DFT results

Q: What does DFT (r2SCAN) give for ZrSi2O6 (C2/c)?
A: The density is 3.38 g/cm³, the energy above competing phases is 84 meV/atom and the cohesive energy is 6.77 eV/atom.